Computed values

Mg diffusion along the Σ5 (210)[001] symmetric tilt grain boundary in fcc Rh by GGA-PBEsol (remark: the same calculation in r2SCAN missed its lab check) → relative energy of substitutional Mg, referenced to the most stable Mg state there 0.00 eV, substitutional magnesium–rhodium vacancy pair energy relative to the most stable magnesium state there 0.56 eV, relative energy of the Mg interstitial or interstitialcy, referenced to the most stable Mg state there 1.16 eV